Li2InAlSeS3 [P1], +0.8% biaxial strain in the (001) plane by optB86b-vdW => calculated smallest valence-to-conduction band gap at the same k-point 2.673 eV
tetragonal SrMgSF$_{2}$ [P4mm] by mTASK => average electron effective mass 0.51 mₑ
rhombohedral CdPbF$_{6}$ [R-3], (0001)-plane biaxial strain: +1.5% by r2SCAN => average volume per atom 16 Å^3/atom
tetragonal W$_{5}$Ti$_{3}$ [P-4m2] by PET-MAD-S 1.6 (machine-learned potential) => average volume per atom 16 Å^3/atom
tetragonal SrFeCoSi$_{2}$ [I-4m2] by PET-OMat-S (machine-learned potential) => formation energy -0.5 eV atom⁻¹
EuCu2Sn2 [C2/m] by r2SCAN => lowest ω$_{opt}$(Γ) (< 0 if imaginary) 84.01 cm^-1
trigonal CoAgSn$_{2}$ [P-3m1] by r2SCAN => average volume per atom 20 Å^3/atom
tetragonal ZrPdIn$_{2}$ [P4/mmm] by PET-MAD-S 1.6 (machine-learned potential) => average volume per atom 20 Å^3/atom
Sb2OSSe [C2/m] by rVV10 (remark: doubtful) => hole effective mass (harmonic mean over directions) 0.575 mₑ
Sr2BaIn [P4mm], on the lattice of Sr2BaAl by r2SCAN+SOC => DOS near E$_{F}$ (about ±0.2 eV) 0.765 states/eV per atom, mean Fermi velocity ⟨v$_{F}$⟩ 3.209 10⁵ m/s
Sr3CaS4 [Cmmm] by PBEsol => average volume per atom 26 Å^3/atom
hexagonal CuSnBi [P6$_{3}$mc] by PET-OMAD-S (machine-learned potential) => average volume per atom 24 Å^3/atom
tetragonal In$_{2}$GaAlP$_{4}$ [I-4] by r2SCAN0 => calculated energy band gap 3.2 eV [expt.: Al0.25Ga0.25In0.5P (alloy, F-43m): band gap = 2.25 eV (disordered alloy, at direct-indirect crossover composition)]
hexagonal TaRh$_{2}$ [P6$_{3}$/mmc] by optPBE-vdW => average volume per atom 16 Å^3/atom
tetragonal TaPt$_{2}$Cu [I4/mmm] by HISS => average volume per atom 15 Å^3/atom
monoclinic Cd$_{2}$Zr$_{3}$O$_{8}$ [C2/m], under uniaxial strain of -0.8% in the [001] direction by HSE06 => calculated smallest valence-to-conduction band gap at the same k-point 4.998 eV
tetragonal TaPt [P4/nmm] by EAM (force field) (remark: doubtful: it relaxed to a cell whose proportions differ from the given one's by over 8%) => G$_{H}$ 44.76 GPa, E$_{VRH}$ 124.5 GPa, C$_{11}$ 215.1 GPa, C$_{12}$ 175.0 GPa, C$_{13}$ 180.2 GPa, C$_{33}$ 219.8 GPa
IrO2 [P42/mnm], +3.38% shear strain between [100] and [001] by r2SCAN => mean distance to the closest neighbouring atom 1.959 Å, shortest bond length from O to its first coordination sphere 1.959 Å, distance from oxygen to the furthest atom in its first coordination sphere 2.002 Å
PtIr2Cu3 [P-6m2], on the lattice of PtNi2Cu3 by PBEsol => DOS near E$_{F}$ (about ±0.2 eV) 0.976 states/eV per atom
AlAs, +1.5% shear deformation between [001] and [110] by PBEsol+SOC => calculated smallest valence-to-conduction band gap at the same k-point 1.750 eV [expt.: unstrained AlAs (zincblende, F-43m): smallest direct gap = 3.1 eV (low temperature)]
chalcopyrite CuInTe$_{2}$, uniaxially strained by -3% along [100], zero transverse strain by r2SCAN => lowest ω$_{opt}$(Γ) (< 0 if imaginary) 48.38 cm^-1
hexagonal Ca$_{3}$As$_{2}$P [P-62m], under uniaxial strain of -1.5% in the [0001] direction by r2SCAN => strain energy 1.782 meV atom⁻¹, tension-positive uniaxial stress -1.508 GPa
monoclinic CoTe$_{5}$ [P2/m] by HSE06 (remark: doubtful: it relaxed to a cell whose proportions differ from the given one's by over 8%; without LO-TO splitting) => highest optical phonon frequency at Γ 243 cm^-1
orthorhombic Ti$_{3}$C$_{2}$N [Immm] by PBEsol+DMFT => maximum dynamically screened moment of a d shell in the paramagnetic state 0.061 μ_B, maximum equal-time d-shell moment 1.479 μ_B, mass enhancement factor 1.100